First-principles data

With PBEsol, we obtain for Cd₂LaS₃ (space group No. 164) a bulk modulus of 66 GPa.
Calculations on Al₃N₈Sc₅ (space group No. 71) with PET-OMAD-S (machine-learned potential) yield a bulk modulus of 214 GPa.
With SevenNet-0 (machine-learned potential), we obtain for F₂HK₃ (space group No. 71) a bulk modulus of 27 GPa.
Calculations on orthorhombic Br₂Pb with PET-OMAD-S (machine-learned potential) yield a bulk modulus of 20 GPa.
Calculations on BGa₅InSb₇ (space group No. 160) with PET-OMat-S+D3(BJ) (machine-learned potential) yield a bulk modulus of 52 GPa.
Calculations on Mg₃O₈Sn₂Zn (space group No. 166) with rigid-ion Morse (force field) yield a bulk modulus of 151 GPa.
Calculations on Ba2Mg2TeSe3 (space group Pm) with PBEsol yield a bulk modulus of 45 GPa.
Calculations on Cu4SnSiS6 (space group Cm) with MACE-MPA-0 (machine-learned potential) yield a bulk modulus of 65 GPa.